RPBE//rev-vdW-DF2 predicts that Al(N(CH3)2)2Br* → Al(N(CH3)2)Br* + N(CH3)2* on the Al-terminated γ-TiAl(110) surface (remark: this method puts whole depositions too far uphill) has a reaction energy (each species adsorbed separately) of -0.02 eV.
rev-vdW-DF2 predicts that the reaction Ru(CH3)Cp(CO)2* + H* → RuCp(CO)2* + CH4* on Ru(0001) (remark: this method puts whole depositions too far uphill) has a reaction energy (each species adsorbed separately) of -0.73 eV.
optB88-vdW//rev-vdW-DF2 gives surface decomposition of RuHCl(CO)3* to RuCl(CO)3* + H* on the Al termination of RuAl(100) (remark: this method puts whole depositions too far uphill) a reaction energy (each species adsorbed separately) of -0.04 eV.
r2SCAN on r2SCAN+rVV10 geometries gives the reaction Ta-O + HF → Ta-F + H-O of one molecule with one Ta-O bond in amorphous Ta2O5 (at one 1.9 Å bond picked as typical, with the attacked Ta bonded to 6 O, and the leaving O to 3 Ta at angles of 125° and 140° to the bond) (remark: the same calculation in r2SCAN+rVV10 missed its lab check on reaction energies; a learned potential made the glass; the search is unsure in glasses with a metal; the molecule splits at another bond first; the attacked bond doesn't fully break) a reaction energy (from the free gas and the empty glass, negative if favourable) of 0.63 eV.
optB88-vdW//rev-vdW-DF2 predicts that the dissociation of adsorbed SiH2CH3 into adsorbed CH3 and SiH2 on Si-terminated C49 TiSi2(021) (lattice parameters a < c < b) (remark: not checked against measurements) has a reaction energy (each species adsorbed separately) of 0.09 eV.
RPBE//rev-vdW-DF2 gives surface decomposition of CH2CHCHC* to CHCHCHC* + H* on the Al termination of Al3Ti(110) (remark: not checked against measurements) a reaction energy (each species adsorbed separately) of 0.11 eV.
rev-vdW-DF2 predicts that the elementary step N2H4* → NH2NH* + H* on the N-terminated (10-11) surface of ε-phase TaN (remark: not checked against measurements) has a reaction energy (each species adsorbed separately) of -1.47 eV.
rev-vdW-DF2 gives the reaction SiH3SiHSiH3* → SiH3SiH* + SiH3* on Si-terminated PtSi(011) (axes b < a < c) (remark: not checked against measurements) a reaction energy (each species adsorbed separately) of -0.45 eV.